DFT results

Within RPBE//rev-vdW-DF2, the bond scission of adsorbed BBr$_{2}$ that gives BBr* and Br* on molybdenum (111) (remark: no saddle was found on the path; a reactant or product has no intact minimum; further bonds break past the saddle) is found to have an energy of the proposed path's top above the adsorbed reactant of 0.00 eV.